compound, symmetry, case, method, remark, result
bare TiN(100) slab, -, "reaction BuNH2 → C4H10N* + H* (by C-H scission, on the surface's metal atoms; BuNH2 = butylamine), surface cell area 1.16 nm², p = 10 Pa", transition-state theory on optB88-vdW//r2SCAN+rVV10, r2SCAN+rVV10 missed its lab check on sticking probabilities, Arrhenius parameter Ea for the rate constant from the adsorbed state at 250 °C 1.62 eV; log10 of the rate constant from the adsorbed state in s⁻¹ at 250 °C -3.3; log10 of the reverse rate constant in s⁻¹ at 250 °C 3.4; log10 of the reactive sticking probability at 250 °C -9.5
disilicon dinitride oxide, Cmc2_1, "Si vacancy (V_{Si}), spin magnetic moments of 0 and 1 μB in charge states 0 and -1, respectively, metastable in charge state 0", DD-r2SCAN, one charge is never the lowest (negative U), "generalized coordinate change ΔQ, charge states 0/-1 7.74 amu^½ Å; max. atomic displacement, 0/-1 0.83 angstrom"
clean amorphous InGaZnO4 surface, -, "surface Zn atom (bonded to 3 O, and to F of the adsorbate; 1.7 Å below the adsorbate-free surface's top heavy atom) beside intact adsorbed SiF4, adsorption density 0.86 nm⁻²", r2SCAN ΔSCF on r2SCAN+rVV10 geometries, "its lab check passed, but had no case like this; one small patch, and a learned potential made the glass", Zn 2p3/2 chemical shift referenced to the substrate's own Zn 2p3/2 line 0.85 eV; initial-state part of BE(Zn 2p3/2) − BE(substrate Zn 2p3/2) 0.52 eV; final-state (screening) contribution to the Zn 2p3/2 binding energy shift from the substrate line 0.33 eV
amorphous HfO2 with 6.7 OH per nm², -, "reaction O-H* + HfCp(NMe2)3 → O-Hf(C5H5)(NMe2)2* + HNMe2 (HfCp(NMe2)3 = (cyclopentadienyl)tris(dimethylamido)hafnium) at a full inhibitor layer of acetylacetone (enol) (bound by Hacac + OH* → C5H7O2* + H2O; 3.3 per nm²), 1.19 nm² cell", r2SCAN+rVV10, "a surface atom is drawn up, over an unknown barrier; an unconfirmed saddle; one patch of a glass that a learned potential made", Bader charge of the reacting O atom at the transition state -1.30 e; Bader charge of the reacting H atom at the transition state 0.59 e; Bader charge of the reacting Hf atom at the transition state 2.40 e; Bader charge of the reacting N atom at the transition state -1.24 e
elementary reaction Ru(acac)3(ads) → Ru(CH3C(O)CHC(CH2)O)(acac)2(ads) + H(ads) on the Ru(0001) surface, -, acac: acetylacetonate, harmonic transition-state theory on rev-vdW-DF2, "this method missed its lab check on barriers; an adsorbed state has a lower form, perhaps behind a barrier", base-10 logarithm of the forward reaction rate constant in s⁻¹ at 200 °C 12.9; base-10 logarithm of the forward reaction rate constant in s⁻¹ at 300 °C 12.9; base-10 logarithm of the forward reaction rate constant in s⁻¹ at 400 °C 12.9
one Ar atom on free-standing pristine monolayer InSe, -, in its well within the opening, HSE06-D3(BJ) on r2SCAN+rVV10 geometries, -, theoretical Γ-point band gap (64-atom sheet supercell) 2.34 eV
tetragonal (P42/nmc) ZrO2 doped with 6.25 at.% Ce (cation basis), -, "stress-free, Zr30Ce2O64 SQS supercell, one configuration", r2SCAN+rVV10, -, mean net Bader charge of Ce 2.42 e; mean net Bader charge of Zr 2.70 e; mean net Bader charge of O -1.34 e
amorphous SiO2 with 1.4 free OH per nm², -, "ligand transfer O* + Hhfac → O-H* + hfac*, which hands hfac to a top Si atom (originally bonded to 4 O), 1.45 nm² cell", r2SCAN+rVV10, "not checked against measurements; one patch of a glass that a learned potential made; other bonds change too; the site is in a strained three-membered ring; the surface is metastable, as it has a lower form", reaction energy relative to the separated reactants -1.45 eV
orthorhombic Pca2₁ ZrO2, -, "(011)-oriented film, -3% biaxial strain", LDA, not checked against measurements, "mean static dielectric constant at fixed strain 24.3; static dielectric constant perpendicular to the film plane at constant strain 25.6; one third of the trace of the optical dielectric tensor 5.52; εaa(0) at fixed strain, a being the long axis 19.7; static dielectric constant along b at fixed strain 25.8; static dielectric tensor component ε33 at fixed strain, with 3 along the polar axis c 27.5"
gaseous n-Si4H10, -, name: tetrasilane, B2GP-PLYP-D3(BJ)//ωB97X-D3(BJ), not checked against measurements, vertical electron detachment energy of the anion 0.95 eV
anatase-phase TiO2 in which 2 Sc and 1 Mo replace Ti atoms in a cell of 16 formula units, -, "most stable ordering identified (P-4m2), optimized at zero stress, undistorted anatase axes labeled so that a ≤ b", PBEsol on r2SCAN+rVV10 geometries, not checked against measurements, average molybdenum Born charge along a 6.74 e; mean molybdenum dynamical effective charge along the b axis 6.74 e; mean molybdenum Born dynamical charge along c 7.10 e; average oxygen Born charge along a -3.14 e; mean oxygen dynamical effective charge along the b axis -3.14 e; mean oxygen Born dynamical charge along c -2.73 e
gas-phase dissociative electron attachment e⁻ + AlMe2(dmae) → AlMe(dmae) + CH3⁻, -, dmae: 2-dimethylaminoethoxo, PBE0-D3(BJ)//ωB97X-D3(BJ), not checked against measurements, thermochemical threshold at 0 K 3.62 eV
normal spinel magnesium aluminate, -, C at the Mg position (C_{Mg}), HSE06, a further charge may be stable, highest stable defect charge state 2 e; lowest stable charge state -2 e
"transfer of one H atom from adsorbed cyclo[CH(SiH3)CHCHCHCH] to the surface, giving cyclo[CH(SiH2)CHCHCHCH]*, on the silicon-terminated (111) facet of CoSi2", -, -, optB88-vdW//rev-vdW-DF2, not checked against measurements, ΔrE for separately adsorbed species -0.52 eV
substitutional Ru at the Zr site 1.1 Å below the Si-terminated ZrSi2(021) surface, -, axes c < a < b, rev-vdW-DF2, this method missed its lab check on pure metals, Ru_Zr defect formation energy with chemical potentials from solid Ru and solid Zr 1.29 eV; segregation energy ΔE_seg referenced to a like site 4.6 Å beneath the surface (negative values favour this site) -1.40 eV
reaction Hf(N(CH3)2)(NH3)* → Hf(N(CH3)2)* + NH3* on Hf/N-terminated HfN(100), -, -, harmonic transition-state theory on RPBE//rev-vdW-DF2, the program warned about an electronic state, "base-10 logarithm of the forward reaction rate constant in s⁻¹ at 200 °C 1.3; base-10 logarithm of the forward reaction rate constant in s⁻¹ at 300 °C 3.2; base-10 logarithm of the forward reaction rate constant in s⁻¹ at 400 °C 4.5; log10 of the site-normalized backward rate constant in s⁻¹ at unit coverages, 300 °C 5.7"
Al(C2H5)2Br(a) → Al(C2H5)2(a) + Br(a) on the Al-terminated (110) face of Al3Ti, -, -, r2SCAN+rVV10//rev-vdW-DF2, "the same calculation in rev-vdW-DF2 missed its lab check; only an estimate, as no saddle converged; a reactant or product has no intact minimum", ETS relative to the gas-phase reactant -1.51 eV
a Si dangling bond (backed by three Si) with added F near the interface of SiO2 on Si(001), -, 0.8 Å into the Si from interface 2, HSE06, one site in one model; shallow levels aren't counted; a lower structure may be missing, thermodynamically stable charge state across the entire band gap of Si 0.00 e
H⁻ formation from gas-phase AlH(CF3)⁻ by neutral loss of Al(CF3), -, -, ωB97M-V//ωB97X-D3(BJ), not checked against measurements, dissociation energy (T = 0 K) 2.87 eV
the reaction BHI2* → BHI* + I* on Mo(321), -, -, optB88-vdW//rev-vdW-DF2, "the same calculation in rev-vdW-DF2 missed its lab check; no saddle, as the path falls straight to the products; further bonds break past the saddle", "Ea along the proposed path (from the adsorbed reactant) 0.05 eV; highest energy on the proposed pathway, relative to the vapour-phase reactant -1.38 eV"
HfMo2, Fd-3m, -, PBEsol + Boltzmann transport, the same calculation in r2SCAN missed its lab check, "carrier mean free path of the electrons at 295 K, as the ρλ product over the electron-phonon resistivity 9.78 nm; current-weighted electron mean free path at 295 K 10.7 nm"
silicon, -, "defect pair of a substitutional N dopant and a substitutional C dopant (N_{Si}–C_{Si}), charge 0, spin 1/2, about C3v symmetry, nucleus: Si with 4 Si at 2.35 to 2.36 Å, 4.03 Å from the atom with the most spin, mean of 3 alike", r2SCAN on HSE06 geometries, sensitive to the k-mesh, spin-up minus spin-down electron count in the atom's Voronoi cell 0.001 electrons
Mg2Ni3Si, R-3m, -, PBEsol + Boltzmann transport, the same calculation in r2SCAN missed its lab check, "a-axis electron mean free path at 295 K, ρλ/ρph 11.8 nm; electron mean free path in the c direction at 295 K, as the ρλ product over the electron-phonon resistivity 13.0 nm; current-weighted electron mean free path along the a axis at 295 K 14.3 nm; current-weighted electron mean free path along the c axis at 295 K 14.5 nm"
O2 on P's site in free-standing monolayer phosphorene, -, -, rev-vdW-DF2, -, ground-state charge for electron chemical potential at midgap 0.00 e